When a free-standing (112) film of 8 cation layers cut from tetragonal (P42/nmc) Hf0.5Zr0.5O2 (indexed on a 3.6 × 3.6 × 5.2 Å cell, Hf and Zr in alternate planes, with 3 HF taken up on each face per 37 Å² cell) is calculated with one-shot HSE06 on r2SCAN+rVV10 orbitals and geometries (remark: not checked against measurements; it may have no barrier to the lower form; sensitive to the arrangement of H; only metastable; the k-mesh can miss a band edge), the electron affinity (mean of both faces) is 1.77 eV.